First-principles data

Calculations on orthorhombic perovskite barium metatitanate (-0.75% uniaxial strain along [001]) with DFT-LDA yield a strain-induced change in total energy of 0.465 meV/atom and a uniaxial tensile stress (negative in compression) of -1.778 GPa.